Simulation summary

1. Heusler YCu2In [Fm-3m], (110) surface, 9.2 Å film: DFT (LDA) (remark: doubtful: the cells may differ in a second way, such as a distortion that only some of them made, so their differences needn't come from the stated change) electronic density of states near the Fermi level (within about 0.2 eV) 0.615 states/eV per atom
2. monoclinic ordered Mn2Ga0.5Al2.5 [C2/m, #12]: TASK theoretical band-gap energy 0.00 eV
3. tetragonal Co4MnGe6 [I-42m, #121], substitutional gallium on the germanium site (4-fold site), 1 in 18: DFT-r2SCAN electronic density of states near the Fermi level (within about 0.4 eV) 0.309 states/eV per atom, spin polarisation near the Fermi level -6.14 %, total magnetization of the cell 15.02 μB, largest on-site spin moment 4.389 μB
4. tetragonal Ga3IrCa [I4mm, #107], (100)-oriented surface, 4.2 Å film: DFT-PBEsol electronic density of states near the Fermi level (within about 0.2 eV) 0.643 states/eV per atom
5. trigonal RhRu [P-3m1, #164], (0001)-oriented surface, 17.1 Å film: HISS (remark: doubtful: it includes the strain energy of another functional's geometry) γ_surf 2.08 J/m²
6. InGa3Al2As6 [Pm], neutral Al vacancy (site 1 of 2), 48-atom cell, from the pure elements: DFT-HSE06 (remark: doubtful: it includes the strain energy of another functional's geometry) energy of formation 4.91 eV
7. TaMo2 [P-3m1], neutral B interstitial, 36-atom cell: SOGGA electronic density of states near the Fermi level (within about 0.4 eV) 0.538 states/eV per atom
8. rhombohedral Ge2O3 [R-3, #148], 2D sheet, 2 layers: DFT-HSE06 IP 6.29 eV